r²SCAN, averaged at 300 K gives AsPTe2I2 [P3m1] a mean hole effective mass m$_h$* of 0.54 m₀.
a learned potential, Reuss's bound at 300 K, on a structure that the potential relaxed and DFT didn't gives PrPd2Hg6Bi [I4/mmm] a Reuss bulk modulus at 300 K from a machine-learning interatomic potential of 72 GPa.
r²SCAN+rVV10 gives CrI$_3$ [#193] a CBM effective mass of 2.19 m₀.
r²SCAN+rVV10 predicts that Ca$_2$SnS$_4$ [#40] has a total magnetic moment per atom of 0.00 μ_B/atom.
DFT-r2SCAN predicts that rutile MgF$_2$ [#136] has a density of 3.18 g cm⁻³, an energy above the convex hull of competing phases of -3803 meV per atom and a cohesive energy of 4.99 eV atom⁻¹. In experiments on it, the density is 3.18 g/cm³ (sellaite) and the cohesive energy is 4.91 eV per atom (heats of formation).
DFT-r2SCAN gives Hg$_6$(B$_3$O$_6$)(BO$_3$) [#146] a theoretical E$_P$ at the smallest direct gap of 1.08 eV.
DFT-HSE06 gives K$_2$RhGaH$_6$ [#225] a theoretical bandgap energy of 1.13 eV.
r²SCAN, for the best-conducting or the mean polarisation predicts that Pd$_2$In$_3$ [#164] has a lowest plasmon excitation energy (polarization-averaged or polarized along the best-conducting direction) of 12.09 eV.
r²SCAN+rVV10 predicts that AgAlCl$_4$ [#82] has an atomic volume of 26.5 A^3/atom.
DFT-r2SCAN predicts that LiBa4B3N6 [Im-3m] has a density of 4.61 g cm⁻³, an energy above the convex hull of competing phases of 20 meV per atom and a cohesive energy of 5.25 eV atom⁻¹. Experimentally, it has a density of 4.564 g/cm³ (cubic, X-ray density).
DFT-r2SCAN predicts that Ba$_2$CaF$_6$ [#164] has a total (electronic + ionic) dielectric constant of 12.6.
an optimally tuned hybrid (PBE-based, with a spin-orbit correction) predicts that As$_4$Te$_3$S$_3$ [#4] has a theoretical difference between the minimum direct gap and the fundamental gap with the optimally tuned hybrid functional of 0.11 eV.
DFT-r2SCAN gives NaTl$_2$PO$_4$ [#11] a density of 6.67 g cm⁻³, an energy above the convex hull of competing phases of 17 meV per atom and a cohesive energy of 4.39 eV atom⁻¹.
DFT-HSE06 predicts that K$_2$SnSi$_2$O$_7$ [#148] has a theoretical minimum direct energy gap of 6.46 eV.
DFT-PBEsol predicts that NaIn$_2$ [#74] has a logarithmic average phonon frequency ω$_{log}$ of 5.0 meV, a λ$_L$ (clean limit) of 63 nm, a ξ$_{clean}$ of 243 nm, a Fermi-surface variation of the superconducting energy gap Δ of 58 % and a product λ⟨ω²⟩ of EPC constant and mean square phonon frequency of 53 meV².
DFT-r2SCAN predicts that NiBe$_4$Ge [#216] has a formation energy per atom of 0.01 eV atom⁻¹.
DFT-HSE06 predicts that Cs$_2$AuH [#123] has a theoretical minimum direct energy gap of 2.27 eV.
DFT-PBEsol gives Zr$_4$CuP [#124] a ξ$_{clean}$ of 141 nm, a product λ⟨ω²⟩ of EPC constant and mean square phonon frequency of 179 meV², a Fermi-surface variation of the superconducting energy gap Δ of 44 %, a λ$_L$ (clean limit) of 80 nm and a logarithmic average phonon frequency ω$_{log}$ of 15.7 meV.
DFT-PBEsol predicts that NbBe$_2$B$_2$ [#139] has a fully quasi-harmonic average linear thermal expansivity at 300 K using the PBEsol functional of 7.2 ppm/K and a magnitude ratio of negative to positive mode contributions to the CTE at 300 K (PBEsol) of 0.0 %.
Boltzmann equation in PET-MAD, on a structure that the potential relaxed and DFT didn't predicts that KBaI$_3$ [#62] (temperature: 300) has an average lattice thermal conductivity at 300 K from the Boltzmann transport equation with a machine-learned potential of 0.41 W m-1 K-1, a κ$_L$ along the highest-κ$_L$ direction (BTE, MLIP, 300 K) of 0.43 W m-1 K-1, a κ$_L$ along the lowest-κ direction at 300 K (MLIP, BTE) of 0.41 W m-1 K-1, a lattice thermal conductivity anisotropy ratio κ$_{max}$/κ$_{min}$ at 300 K (BTE, machine-learned potential) of 1.05, an isotropic average of κ$_l$ at 300 K in the absence of isotopic disorder (MLFF-based Boltzmann transport calculation) of 0.41 W m-1 K-1 and an avg. phonon linewidth/frequency (300 K, BTE, ML potential) of 5.6 %.
DFT-r2SCAN gives Ba$_3$Pd$_2$Bi$_2$S [#194] a density of 6.90 g cm⁻³, an energy above the convex hull of competing phases of 16 meV per atom, a cohesive energy of 3.96 eV atom⁻¹ and a DOS at the Fermi level of 0.51 per eV per atom.
DFT-r2SCAN gives Pd$_3$Be [#121] a charge-current spin polarization P$_j$ (majority spin positive) of 0.0 %, a minimum directional plasma frequency of 3.26 eV, a maximum directional plasma frequency ω$_p$,max of 3.38 eV, a ρλ product of 22.3 10⁻¹⁶ Ω m², a ρλ figure of merit along the optimum axis of 18.9 10⁻¹⁶ Ω m² and a (ρλ)_max (worst axis) of 24.6 10⁻¹⁶ Ω m².
a calculation of effective masses (r²SCAN on HSE06's structure, without spin-orbit coupling) gives alpha-LiGaO$_2$ a smallest principal effective mass of holes of 1.39 m₀, an effective hole mass m$_h$* along the direction of largest mass of 1.66 m₀, a VB1–VB2 splitting at the VBM of 1.03 eV, a minimum energy separation to the next conduction band for states near the CBM of 2.92 eV and a minimum splitting between the top two valence bands near the VBM of 0.10 eV.
a calculation of effective masses (r²SCAN on HSE06's structure, without spin-orbit coupling) predicts that Li$_{14}$Cd$_4$O$_9$ [#12] has a mean hole effective mass m$_h$* of 0.39 m₀, a conduction-band density of states effective mass of 2.00 m₀, an electron effective mass in the lightest direction of 0.49 m₀, a largest principal value of the conduction-band effective mass tensor of 32.22 m₀, a vertical energy gap from the conduction band edge to the next band up of 1.74 eV and a hole density-of-states effective mass of 1.01 m₀.